Simulation summary

formula	symmetry	functional	result
RaPb2Br6	#162	r2SCAN shifted to the HSE06 gap+SOC	n(E ⊥ c) at 589 nm 2.11; refractive index nc at 589 nm 2.09
RaErAgTe3	#63	r2SCAN+rVV10	me* 0.51 m_0
In2HfF6	#164	r2SCAN meta-GGA	B0 12 GPa
Ba2CaGa2As4	C2/m	r2SCAN+rVV10	average net Bader charge per Ba atom 1.33 e; average net Bader charge per Ca atom 1.42 e; average net Bader charge per Ga atom 0.61 e; average net Bader charge per As atom -1.33 e
ordered VW0.5Mo2.5	#139	r2SCAN meta-GGA	avg. Im ε_inter for λ from 800 to 2500 nm 33
Sc3Ag2Sn4	#12	r2SCAN meta-GGA	single-crystal elastic constant C46 0.4 GPa
Na2PtS3	#12	r2SCAN meta-GGA	V/N 19.2 Å³/atom
Zr3Al5	#63	r2SCAN meta-GGA	single-crystal elastic constant C44 50.9 GPa; single-crystal elastic constant C55 58.8 GPa; single-crystal elastic constant C66 54.5 GPa
SrRh2InGe	P4/nmm	r2SCAN meta-GGA	rhodium 4d occupation number per atom 8.6; band center ε_4d − EF of occupied Rh states -2.47 eV; indium 5s occupation number per atom 1.2; band center ε_5s − EF of occupied In states -6.03 eV; indium 5p occupation number per atom 2.1; band center ε_5p − EF of occupied In states -3.21 eV
Mg8AuAl2	#71	r2SCAN meta-GGA	single-crystal elastic constant C11 92.8 GPa; single-crystal elastic constant C12 42.5 GPa; single-crystal elastic constant C13 17.9 GPa; single-crystal elastic constant C22 74.5 GPa; single-crystal elastic constant C23 47.2 GPa; single-crystal elastic constant C33 75.6 GPa
Nb3InSn	#11	r2SCAN meta-GGA	first-neighbor distance r(Nb–Nb) 2.85 Å; dNN(Nb–Sn) 2.93 Å; dNN(Nb–In) 2.95 Å
NaAuBr4·2H2O	#62	r2SCAN+rVV10	bromine 4p occupation number per atom 5.4; occupied Br 4p band center relative to the valence band maximum -1.57 eV